First-principles data

## ZrO2 (Pca2₁) doped with Ti at 12.5% of the cation sublattice, coherent with the (001) plane of the polar phase at +2% biaxial strain, in its own most stable orientation, one SQS supercell (Zr28Ti4O64)
r2SCAN+rVV10 results
Bader charge of Ti (average): 2.36 e
Bader charge of Zr (average): 2.69 e
Bader charge of O (average): -1.32 e

## Hf0.5Zr0.5O2 (Pca2₁) doped with Ti at 12.5% of the cation sublattice, coherent with the (111) plane of the polar phase at 0% biaxial strain, in its own most stable orientation, one SQS supercell (Hf14Zr14Ti4O64)
r2SCAN+rVV10 results
Bader charge of Ti (average): 2.36 e
Bader charge of Hf (average): 2.73 e
Bader charge of Zr (average): 2.69 e
Bader charge of O (average): -1.33 e